First-principles data

- α-cristobalite SiO2(101) slab bearing 4.9 single silanols (≡Si-OH) per square nanometer of surface, band of the Si-O stretch of OH bonded to Si (mixed with the motion of the slab's own bonds; the higher in wavenumber of 2 such; 3 modes per cell) at the reacting site before the step O-Hf(C5H5)2Cl* + H2O → O-Hf(C5H5)2(OH)* + HCl (earlier: HfCp2Cl2 binds at O-H and loses Cl as HCl), computational cell 1.6 nm² in area: r2SCAN+rVV10 (remark: such values missed their lab check in r2SCAN+rVV10) intensity-weighted band center in the harmonic approximation 955 cm⁻¹, harmonic frequency with H replaced by D 935 cm⁻¹